First-principles data

Within optB88-vdW//rev-vdW-DF2, the reaction CH3NH2* → CH3* + NH2* on Si-terminated MnP-type RhSi(011) (axes b < a < c) (remark: the same calculation in rev-vdW-DF2 missed its lab check) is found to have an activation barrier from the adsorbed reactant of 1.74 eV and an energy of the transition state relative to the gas-phase reactant of 0.29 eV.
the reaction CH2C* → CH2* + C* on Si/Ti-terminated C54-TiSi2(131) (axes a < b < c) was studied in rev-vdW-DF2 (remark: this method missed its lab check), where its activation barrier from the adsorbed reactant equals 1.65 eV.
Within r2SCAN+rVV10//rev-vdW-DF2, RuI* + * → Ru* + I* on Ru(0001), with * a surface site (remark: the same calculation in rev-vdW-DF2 missed its lab check; a pose with a barely broken bond is lower; an earlier saddle may be higher; the top lies below the separated reactants or products) is found to have an activation barrier from the adsorbed reactant of -0.02 eV.
Within r2SCAN+rVV10//rev-vdW-DF2, the surface reaction BH_ad → B_ad + H_ad on Ir(211) in the presence of 14.6 preadsorbed F per nm² (supercell area of 1.09 nm²) (remark: the same calculation in rev-vdW-DF2 missed its lab check on clean surfaces' barriers; the layer rearranges into a higher form than its reference, and a lower one may exist; the layer has a lower arrangement that the search missed; the layer rearranges into a lower form than its reference) is found to have an activation barrier from the adsorbed reactant of 1.34 eV.
Within r2SCAN+rVV10//rev-vdW-DF2, CH3N(C)CH2C(CH)O* dissociation into CH3N(C)CH2CO* and CH* on Ni(111) (remark: the same calculation in rev-vdW-DF2 missed its lab check) is found to have an activation barrier from the adsorbed reactant of 0.80 eV.
the reaction SiCl(CH3)3* → Si(CH3)3* + Cl* on Cu(111) was studied in r2SCAN+rVV10//rev-vdW-DF2 (remark: the same calculation in rev-vdW-DF2 missed its lab check), where its activation barrier from the adsorbed reactant equals 0.97 eV and its energy of the transition state relative to the gas-phase reactant equals 0.38 eV.
the reaction SiN* → N* + Si* on Si-terminated tetragonal MoSi2(112) was studied in r2SCAN+rVV10//rev-vdW-DF2 (remark: the same calculation in rev-vdW-DF2 missed its lab check; the surface itself rearranges; the saddle has no imaginary mode on a rigid slab), where its activation barrier from the adsorbed reactant equals 0.58 eV.
the reaction SiHN(C(CH3)(NCH(CH3)2))(CH(CH3)2)* → SiN(C(CH3)(NCH(CH3)2))(CH(CH3)2)* + H* on Si-terminated NiSi2(111) was studied in rev-vdW-DF2 (remark: this method missed its lab check), where its activation barrier from the adsorbed reactant equals 0.42 eV.
Within RPBE//rev-vdW-DF2, NH3* → NH2* + H* on Mo(110) already carrying 12.5 × 10¹⁴ NH/cm² (supercell area of 1.12 nm²) is found to have an activation barrier from the adsorbed reactant of 1.12 eV, a reverse activation barrier from the separately adsorbed products of 1.36 eV, an energy of the transition state relative to the gas-phase reactant of 1.22 eV and an energy of the transition state less that on the clean surface, both relative to the gas of 0.96 eV.
the reaction (CH3)3CNH2* → (CH3)3CNH* + H* on N-terminated ε-TaN(10-11) was studied in RPBE//rev-vdW-DF2, where its activation barrier from the adsorbed reactant equals 0.87 eV and its energy of the transition state relative to the gas-phase reactant equals -0.18 eV.
Within r2SCAN+rVV10//rev-vdW-DF2, the decomposition of surface-bound OOH to surface-bound O2 and hydrogen adatom on Rh(111) (remark: the same calculation in rev-vdW-DF2 missed its lab check; a bond is so stretched that an adsorbate may be little more than its pieces; the barrier may be far too high, as the path may not begin at the reactant's lowest pose; only an estimate, as no saddle converged; the slab's lower magnetic state isn't used) is found to have an activation barrier from the adsorbed reactant of 0.28 eV.
the reaction cyclo[CH2CH2CH2CHCH2CH2CHCH]* → cod* + H* on Al-terminated θ-CuAl2(001) (cod: 1,5-cyclooctadiene) was studied in RPBE//rev-vdW-DF2 (remark: the surface itself rearranges), where its activation barrier from the adsorbed reactant equals 1.31 eV.
Within optB88-vdW//rev-vdW-DF2, the decomposition of surface-bound WOBr to surface-bound WBr and oxygen adatom on W(110) (remark: the same calculation in rev-vdW-DF2 missed its lab check; further bonds break past the saddle) is found to have an activation barrier from the adsorbed reactant of 1.08 eV.
surface dissociation of adsorbed N2 to 2 adsorbed N atoms on the aluminum-terminated (110) facet of Al3Ta was studied in r2SCAN+rVV10//rev-vdW-DF2 (remark: the same calculation in rev-vdW-DF2 missed its lab check), where its activation barrier from the adsorbed reactant equals 0.19 eV and its energy of the transition state relative to the gas-phase reactant equals 0.17 eV.
the reaction cyclo[C(CH2CH3)(SiCl)CHCHCHCH]* → (EtCp)* + SiCl* on Ni/Si-terminated NiSi(010) (axes b < a < c) was studied in r2SCAN+rVV10//rev-vdW-DF2 (remark: the same calculation in rev-vdW-DF2 missed its lab check), where its activation barrier from the adsorbed reactant equals 0.87 eV.
Within optB88-vdW//rev-vdW-DF2, the decomposition of chemisorbed or physisorbed CH3C(O)CHCCH2 to surface-bound CH3CCHCCH2 and O on Al/Sc-terminated Al3Sc(111) (remark: the same calculation in rev-vdW-DF2 missed its lab check) is found to have an activation barrier from the adsorbed reactant of 0.56 eV and an energy of the transition state relative to the gas-phase reactant of -2.73 eV.
Within RPBE//rev-vdW-DF2, the reaction Si2* → 2 Si* on Si-terminated CoSi2(111) is found to have an activation barrier from the adsorbed reactant of 0.25 eV.
Within r2SCAN+rVV10//rev-vdW-DF2, the reaction TiCpCl2* → TiCl2* + (Cp)* on Al-terminated Al3Ti(110) (remark: the same calculation in rev-vdW-DF2 missed its lab check; may include the slab's own magnetism; DFT didn't follow the whole path; an earlier saddle may be higher) is found to have an activation barrier from the adsorbed reactant of 1.55 eV.
Within RPBE//rev-vdW-DF2, SiHCl2* ⟶ SiHCl* + Cl* at the Si-terminated (011) facet of IrSi (lattice constants b < a < c) is found to have an activation barrier from the adsorbed reactant of 0.12 eV.
Within r2SCAN+rVV10//rev-vdW-DF2, the reaction Al(C2H5)Cl* → AlCl* + C2H5* on Al-terminated RuAl(100) (remark: the same calculation in rev-vdW-DF2 missed its lab check) is found to have an activation barrier from the adsorbed reactant of 0.96 eV.
the dissociation of adsorbed AlI3 into adsorbed AlI2 and I on Al/Ni-terminated NiAl(110) with 12.8 preadsorbed Al atoms per nm² (supercell area of 0.94 nm²) was studied in rev-vdW-DF2 (remark: this method missed its lab check on clean surfaces' barriers), where its activation barrier from the adsorbed reactant equals 0.25 eV and its energy of the transition state relative to the gas-phase reactant equals -1.64 eV.